First-principles data

Within HSE06, boron interstitial near the heterointerface of an amorphous SiO2 film on amorphous InGaZnO4 (0.6 Å into the amorphous SiO2 from interface 2, bonded to 3 O at charge +3, bonded to 3 O at charge +1) (remark: one site in one model; one charge is only metastable; includes a wider rearrangement of the stack; the defect moves or rebonds away from this site; not converged with the cell's size; an unsure charge correction; this method missed its lab check; includes rebonding) is found to have a mass-weighted distortion ΔQ (+3/+1) of 33.6 amu^½ Å.
Within HSE06, the C_Si-F_i complex in diamond cubic silicon (Fd-3m) (net spin 1 μB at charge 0 and 0 μB at charge -1, in a metastable form at charge -1) (remark: one charge is never the lowest (negative U); one charge would lose its carrier to a band) is found to have a total mass-weighted distortion ΔQ (0/-1) of 2.03 amu^½ Å and a largest shift in atomic position between the relaxed 0 and -1 charge states of 0.33 angstrom.